DFT results

formula & symmetry & system & method & remark & Fermi contact coupling constant of ¹¹¹Cd [MHz] & axial part (A∥ − a_iso)/2 of the cadmium-111 hyperfine interaction [MHz] \\
\hline
carbon & Fd-3m, cubic & substitutional cadmium, charge -1, spin 1/2, about C3v symmetry, nucleus: Cd with 12 C at 1.90 to 2.60 Å, part of the defect, 1.94 Å from the atom with the most spin & HSE06 & the isotropic part lacks core polarization & 328 & -163 \\